mBEEF gives AuPd3Sb8 (No. 148) a DOS near E_F (about ±0.4 eV) of 0.345 states/eV per atom.

GGA-PBEsol gives W substituting for V in MgVO3 (Cmcm) (1 in 8) a M_tot per cell of 7 μB and a max. atomic spin moment m_s of 0.763 μB.

r2SCAN+SOC gives AuBa4Cu2 (No. 12) (remark: doubtful: it includes the strain energy of another functional's geometry) an enthalpy of formation of -0.17 eV per atom.

GGA-PBEsol predicts that Si2WZr2 (No. 127) has a DOS near E_F (about ±0.4 eV) of 0.377 states/eV per atom.

HSE gives a (010)-oriented slab of MgNi5 (thickness of about 11 Å, with substitution of the outermost Ni by Pt) (remark: doubtful) a work function Φ of 5.22 eV.

SevenNet-0 (machine-learned potential) predicts that a neutral vacant Ba site in Ag4As3Ba2Sb (No. 115) (30-atom supercell, referenced to the pure elements) has a defect formation enthalpy ΔH_f of 3.18 eV.

r2SCAN+D3(BJ) gives a neutral Nb vacancy in NbWS3Te (Pm) (36-atom cell) a DOS near E_F (about ±0.4 eV) of 0.433 states/eV per atom.

GGA-PBEsol gives ZrNi4In (F-43m) a DOS near E_F (about ±0.4 eV) of 0.832 states/eV per atom.